PBEsol run on HgHfN2 (R-3m) finished: stiffness matrix element C13 = 95.05 GPa, stiffness matrix element C33 = 498.6 GPa, stiffness matrix element C44 = 9.33 GPa, polycrystalline Poisson's ratio ν (Hill average) = 0.371
PBEsol run on rhombohedral Rb₄BeAs₂ (R3̄m) finished: stiffness matrix element C13 = 6.46 GPa, stiffness matrix element C33 = 38.37 GPa, stiffness matrix element C44 = 4.16 GPa, polycrystalline Poisson's ratio ν (Hill average) = 0.302, polycrystalline P-wave velocity = 2.789 km s⁻¹, transverse acoustic velocity v_T in polycrystalline form = 1.486 km s⁻¹
LDA run on tetragonal CuAl₃As₂Se₂ (P4̄m2) finished: stiffness matrix element C13 = 61.56 GPa, stiffness matrix element C33 = 106.9 GPa, stiffness matrix element C44 = 45.30 GPa, polycrystalline Poisson's ratio ν (Hill average) = 0.303, polycrystalline P-wave velocity = 5.346 km s⁻¹, transverse acoustic velocity v_T in polycrystalline form = 2.842 km s⁻¹
LDA run on trigonal LiRhS₂ (P3̄m1) finished: stiffness matrix element C13 = 45.35 GPa, stiffness matrix element C33 = 89.89 GPa, stiffness matrix element C44 = 36.97 GPa, polycrystalline Poisson's ratio ν (Hill average) = 0.268, polycrystalline P-wave velocity = 5.364 km s⁻¹, transverse acoustic velocity v_T in polycrystalline form = 3.021 km s⁻¹
PBEsol run on rhombohedral PbSiCSn (R3m) finished: stiffness matrix element C13 = 21.03 GPa, stiffness matrix element C33 = 111.4 GPa, stiffness matrix element C44 = 4.50 GPa, polycrystalline Poisson's ratio ν (Hill average) = 0.370
HSE06 run on rhombohedral Al₄NP₃ (R3m) finished: stiffness matrix element C13 = 57.56 GPa, stiffness matrix element C33 = 228.2 GPa, stiffness matrix element C44 = 46.39 GPa, polycrystalline Poisson's ratio ν (Hill average) = 0.297, empirical Vickers hardness estimate = 7.258 GPa, polycrystalline P-wave velocity = 8.153 km s⁻¹
HSE06 run on RuRhGa2 (P4/mmm) finished: stiffness matrix element C13 = 153.0 GPa, stiffness matrix element C33 = 369.6 GPa, stiffness matrix element C44 = 110.5 GPa, polycrystalline Poisson's ratio ν (Hill average) = 0.290, polycrystalline P-wave velocity = 5.917 km s⁻¹, transverse acoustic velocity v_T in polycrystalline form = 3.220 km s⁻¹
AM05 run on hexagonal ordered Mg₀.₇₅Cd₀.₂₅O (P6̄m2) finished: stiffness matrix element C13 = 79.19 GPa, stiffness matrix element C33 = 235.8 GPa, stiffness matrix element C44 = 77.36 GPa, polycrystalline Poisson's ratio ν (Hill average) = 0.345, polycrystalline P-wave velocity = 6.693 km s⁻¹, transverse acoustic velocity v_T in polycrystalline form = 3.256 km s⁻¹